According to PBEsol, the Si_Ti defect in an a-HfO₂/a-SiO₂ stack between TiN(001) electrodes with 1.7 surplus O/nm² (in the electrode's outer plane at interface 1 (with the amorphous HfO2), at a site bonded to 5 N + 1 O, 8.6×10¹³ per cm²) (remark: one site in one model; not checked against measurements) has a formation energy at the electrode's Fermi level (against Si and hcp Ti) of 3.21 eV.